DFT results

CHNH2(ads) → CHNH(ads) + H(ads) on RhAl(110) with mixed Al/Rh termination by optB88-vdW//rev-vdW-DF2 (remark: not checked against measurements) -> Δ_rE for separately adsorbed species -0.34 eV
quartz (SiO2) [P3_221, no. 154], Ge-F pair (Ge_Si–F_i), charge 0, spin 1/2, about C1 symmetry, nucleus: Si with 4 O at 1.61 to 1.62 Å, 4.29 Å from the atom with the most spin by HSE06 (remark: HSE06, which gave the structure, may spread the hole too far) -> local spin population from Voronoi analysis 0.000 electrons